DFT results

Formula  Case  Method  Remark  Result
the aqueous equilibrium [Ru(H2O)6]³⁺ + C2H2O2S²⁻ ⇌ [Ru(C2H2O2S)(H2O)4]⁺ + 2 H2O  ligand, in any protonation state: thioglycolate  ωB97M-V/SMD//B3LYP-D4 with 12 explicit outer waters  this method missed its lab check; the method's mean absolute error on like measurements is 1.8 log units  decadic logarithm of the complexation constant at 25 °C 23.2; standard reaction Gibbs energy at 25 °C -132.3 kJ mol⁻¹
the aqueous equilibrium [MoCl5(H2O)]⁻ + Cl⁻ ⇌ [MoCl6]²⁻ + H2O  -  ωB97M-V/C-PCM//B3LYP-D4 with no outer waters  the same calculation in ωB97M-V/SMD missed its lab check; a species may have a lower form  decadic logarithm of the complexation constant at 25 °C 4.0
formation of [Ag(C2O4)(H2O)2]⁻ from [Ag(H2O)5]⁺ and C2O4²⁻ in aqueous solution with release of 3 H2O  ligand, in any protonation state: oxalate  ωB97M-V/SMD//B3LYP-D4 with no outer waters  this method missed its lab check; the method's mean absolute error on like measurements is 8.1 log units; a structure keeps a stray imaginary mode  decadic logarithm of the complexation constant at 25 °C 7.5; standard reaction Gibbs energy at 25 °C -42.8 kJ mol⁻¹
I⁻ binding to [Cu(H2O)4]⁺ in water (giving [CuI(H2O)3] + H2O)  -  ωB97M-V/SMD//B3LYP-D4 with 12 explicit outer waters plus a DLPNO-CCSD(T) correction found without them  the same calculation in ωB97M-V/SMD missed its lab check; the method's mean absolute error on like measurements is 2.3 log units  decadic logarithm of the complexation constant at 25 °C 6.1
the aqueous equilibrium [RuF5(H2O)]²⁻ + F⁻ ⇌ [RuF6]³⁻ + H2O  -  r2SCAN-D4/SMD//B3LYP-D4 with no outer waters  the same calculation in ωB97M-V/SMD missed its lab check; the method's mean absolute error on like measurements is 8.8 log units  decadic logarithm of the complexation constant at 25 °C 4.8
the aqueous equilibrium [MnF(H2O)5]²⁺ + F⁻ ⇌ [MnF2(H2O)4]⁺ + H2O  -  ωB97M-V/SMD//B3LYP-D4 with no outer waters  this method missed its lab check; the method's mean absolute error on like measurements is 8.1 log units  decadic logarithm of the complexation constant at 25 °C 25.1; standard reaction Gibbs energy at 25 °C -143.5 kJ mol⁻¹
the aqueous equilibrium [Cu(C3H4N2)(H2O)2]⁺ + C3H4N2 ⇌ [Cu(C3H4N2)2]⁺ + 2 H2O  ligand, in any protonation state: imidazole  PBE0-D3(BJ)/SMD//B3LYP-D4 with no outer waters  the same calculation in ωB97M-V/SMD missed its lab check; the method's mean absolute error on like measurements is 8.8 log units  decadic logarithm of the complexation constant at 25 °C 8.4
ligand exchange [Zn(H2O)6]²⁺ + C2H4NO2⁻ ⇄ [Zn(C2H4NO2)(H2O)4]⁺ + 2 H2O in aqueous medium  ligand, in any protonation state: acetohydroxamate  r2SCAN-D4/SMD//B3LYP-D4 with 12 explicit outer waters  the same calculation in ωB97M-V/SMD missed its lab check; the method's mean absolute error on like measurements is 1.9 log units  decadic logarithm of the complexation constant at 25 °C 7.4
formation of [YF2(H2O)6]⁺ from [YF(H2O)7]²⁺ and F⁻ in water with loss of H2O  -  r2SCAN-D4/SMD//B3LYP-D4 with no outer waters  the same calculation in ωB97M-V/SMD missed its lab check; the method's mean absolute error on like measurements is 8.8 log units  decadic logarithm of the complexation constant at 25 °C 16.8
formation of [Al(C6H13NO4)(OH)(H2O)4]²⁺ from [Al(H2O)6]³⁺ and C6H12NO4⁻ in aqueous solution with release of H2O  ligand, in any protonation state: bicinate  ωB97M-V/SMD//B3LYP-D4 with 12 explicit outer waters  this method missed its lab check; the method's mean absolute error on like measurements is 1.8 log units  decadic logarithm of the complexation constant at 25 °C 10.3; standard reaction Gibbs energy at 25 °C -59.0 kJ mol⁻¹
formation of [Al(C7H5O2)(H2O)5]²⁺ from [Al(H2O)6]³⁺ and C7H5O2⁻ in aqueous solution with release of H2O  ligand, in any protonation state: benzoate  ωB97M-V/SMD//B3LYP-D4 with no outer waters  this method missed its lab check; the method's mean absolute error on like measurements is 8.1 log units  decadic logarithm of the complexation constant at 25 °C 12.9; standard reaction Gibbs energy at 25 °C -73.6 kJ mol⁻¹
the aqueous equilibrium [Pt(H2O)4]²⁺ + C2H3N3 ⇌ [Pt(C2H3N3)(H2O)3]²⁺ + H2O  ligand, in any protonation state: 1,2,4-triazole  PBE0-D3(BJ)/SMD//B3LYP-D4 with no outer waters  the same calculation in ωB97M-V/SMD missed its lab check; the method's mean absolute error on like measurements is 8.8 log units  decadic logarithm of the complexation constant at 25 °C 13.7
ligand exchange [Pb(H2O)6]²⁺ + C5H7O2⁻ ⇄ [Pb(C5H7O2)(H2O)3]⁺ + 3 H2O in aqueous medium  ligand, in any protonation state: acetylacetonate  ωB97M-V/SMD//B3LYP-D4 with 12 explicit outer waters  this method missed its lab check; the method's mean absolute error on like measurements is 1.8 log units  decadic logarithm of the complexation constant at 25 °C 7.7; standard reaction Gibbs energy at 25 °C -44.2 kJ mol⁻¹
reaction [Fe(H2O)6]²⁺ + NO3⁻ ⇌ [Fe(NO3)(H2O)5]⁺ + H2O in aqueous solution  ligand, in any protonation state: nitrate  ωB97M-V/SMD//B3LYP-D4 with 12 explicit outer waters  this method missed its lab check; the method's mean absolute error on like measurements is 1.8 log units  decadic logarithm of the complexation constant at 25 °C -1.1; standard reaction Gibbs energy at 25 °C 6.5 kJ mol⁻¹
aqueous equilibrium [Al(H2O)6]³⁺ + C10H12N2O8⁴⁻ ⇌ [Al(C10H12N2O8)]⁻ + 6 H2O  ligand, in any protonation state: ethylenediaminetetraacetate  PBE0-D3(BJ)/SMD//B3LYP-D4 with 12 explicit outer waters  the same calculation in ωB97M-V/SMD missed its lab check; the method's mean absolute error on like measurements is 2.2 log units  decadic logarithm of the complexation constant at 25 °C 36.0
reaction [Ru(NO3)(H2O)5]²⁺ + NO3⁻ ⇌ [Ru(NO3)2(H2O)4]⁺ + H2O in aqueous solution  ligand, in any protonation state: nitrate  PBE0-D3(BJ)/SMD//B3LYP-D4 with 12 explicit outer waters  the same calculation in ωB97M-V/SMD missed its lab check; the method's mean absolute error on like measurements is 2.2 log units  decadic logarithm of the complexation constant at 25 °C -1.7
aqueous-phase ligand exchange [Cu(H2O)6]²⁺ + SO4²⁻ → [Cu(SO4)(H2O)5] + H2O  ligand, in any protonation state: sulfate  PBE0-D3(BJ)/SMD//B3LYP-D4 with no outer waters  the same calculation in ωB97M-V/SMD missed its lab check; the method's mean absolute error on like measurements is 8.8 log units  decadic logarithm of the complexation constant at 25 °C 12.9
aqueous-phase ligand substitution [Pb(H2O)6]²⁺ + C2H6O7P2²⁻ → [Pb(C2H6O7P2)(H2O)3] + 3 H2O  ligand, in any protonation state: 1-hydroxyethane-1,1-diphosphonate  r2SCAN-D4/SMD//B3LYP-D4 with 12 explicit outer waters  the same calculation in ωB97M-V/SMD missed its lab check; the method's mean absolute error on like measurements is 1.9 log units  decadic logarithm of the complexation constant at 25 °C 6.3
ligand exchange [Al(C5H7O2)(H2O)4]²⁺ + C5H7O2⁻ ⇄ [Al(C5H7O2)2(H2O)2]⁺ + 2 H2O in aqueous medium  ligand, in any protonation state: acetylacetonate  ωB97M-V/SMD//B3LYP-D4 with 12 explicit outer waters  this method missed its lab check; the method's mean absolute error on like measurements is 1.8 log units; a structure keeps a stray imaginary mode  decadic logarithm of the complexation constant at 25 °C 8.5; standard reaction Gibbs energy at 25 °C -48.5 kJ mol⁻¹
the aqueous equilibrium [Fe(H2O)6]³⁺ + C2H4NO2⁻ ⇌ [Fe(C2H4NO2)(H2O)4]²⁺ + 2 H2O  ligand, in any protonation state: acetohydroxamate  ωB97M-V/C-PCM//B3LYP-D4 with no outer waters  the same calculation in ωB97M-V/SMD missed its lab check  decadic logarithm of the complexation constant at 25 °C 41.3
aqueous 1:1 reaction of [In(H2O)6]³⁺ with the CO3²⁻ anion yielding [In(HCO3)(OH)(H2O)4]⁺ plus H2O  ligand, in any protonation state: carbonate  r2SCAN-D4/SMD//B3LYP-D4 with 12 explicit outer waters  the same calculation in ωB97M-V/SMD missed its lab check; the method's mean absolute error on like measurements is 1.9 log units  decadic logarithm of the complexation constant at 25 °C 12.6
reaction [Ni(H2O)6]²⁺ + C2H3N4⁻ ⇌ [Ni(C2H4N4)(OH)(H2O)4]⁺ + H2O in aqueous solution  ligand, in any protonation state: 3-amino-1,2,4-triazole  ωB97M-V/SMD//B3LYP-D4 with no outer waters  this method missed its lab check; the method's mean absolute error on like measurements is 8.1 log units  decadic logarithm of the complexation constant at 25 °C 9.9; standard reaction Gibbs energy at 25 °C -56.7 kJ mol⁻¹
[PbCl2(H2O)] + Cl⁻ = [PbCl3]⁻ + H2O in water  -  ωB97M-V/C-PCM//B3LYP-D4 with no outer waters  the same calculation in ωB97M-V/SMD missed its lab check  decadic logarithm of the complexation constant at 25 °C 6.9
the aqueous equilibrium [Cu(H2O)6]²⁺ + H2PO4⁻ ⇌ [Cu(H2PO4)(H2O)5]⁺ + H2O  ligand, in any protonation state: phosphate  r2SCAN-D4/SMD//B3LYP-D4 with no outer waters  the same calculation in ωB97M-V/SMD missed its lab check; the method's mean absolute error on like measurements is 8.8 log units  decadic logarithm of the complexation constant at 25 °C 7.4